First-principles data

Crystal & Symmetry & System & Functional & Strain energy per atom [meV/atom] & Uniaxial stress (tension positive) [GPa] \\
\hline
Cd4S2SeTe & R3m & +1.5% uniaxial strain along [1-100] & vdW-DF-cx & 0.651 & 0.596 \\